## tetragonal CNNb2 (space group P4/mmm)
PET-OMat-S (machine-learned potential) results
energy relative to the R-3m order: 52.05 meV/atom